First-principles data

crystal	symmetry	functional	result
LuSnSbO6	P312	r2SCAN	field gradient Vzz (Sb) 4.03 ×10²¹ V/m²; field gradient's asymmetry (Sb) 0.00; quadrupole coupling size (Sb) 53.0 MHz; highest NQR line (Sb) 15.9 MHz; field gradient Vzz (O) -8.83 ×10²¹ V/m²; field gradient's asymmetry (O) 0.59
CsN₂H₅	Pnma	r2SCAN	field gradient Vzz (Cs) -5.03 ×10²¹ V/m²; field gradient's asymmetry (Cs) 0.79; quadrupole coupling size (Cs) 0.417 MHz; highest NQR line (Cs) 0.083 MHz
Ga₂Sc₂Gd₂O	I4/mmm	r2SCAN	field gradient Vzz (O) 2.54 ×10²¹ V/m²; field gradient's asymmetry (O) 0.00; quadrupole coupling size (O) 1.57 MHz; highest NQR line (O) 0.472 MHz
Zn₅Fe	Cm	r2SCAN	field gradient Vzz (Fe) 2.02 ×10²¹ V/m²; field gradient's asymmetry (Fe) 0.49